DFT results

Q: What does r²SCAN give for Ta2Se3 (tantalum selenide) (P2_1/m, #11) (-3% (010) biaxial strain)?
A: The atomic volume is 19.6 Å3/atom.